Task: estimate the PBEsol result for a Sb_Ti center (12-fold site) in tetragonal Ti5Te4 (I4/m, No. 87) (1/15 substitution).
Answer: density of states within about 0.4 eV of the Fermi level 0.775 states/eV per atom

Task: estimate the HSE06 result for MnIr5Sn6 (P-62m) (close pair) (remark: doubtful: it includes the strain energy of another functional's geometry).
Answer: interaction energy of the pair (negative for attraction) 0.257 eV

Task: estimate the HSE06 result for a P_N center (site 3 of 4) in tetragonal GaSc6N7 (I4/mmm, No. 139) (doped with 14.3% phosphorus) (remark: doubtful: the k-points may have missed a band edge, or a crossing of bands).
Answer: theoretical gap between filled and empty levels 0.088 eV

Task: estimate the r2SCAN+rVV10 result for a Cu_Co center (next to 4 Al and 4 Co) in cubic AlCo3 (Fm-3m, No. 225) (1/24 substitution).
Answer: density of states within about 0.4 eV of the Fermi level 0.785 states/eV per atom, spin polarisation near the Fermi level -60.76 %, net spin moment of the cell 37.22 μB and largest spin moment on one atom 2.052 μB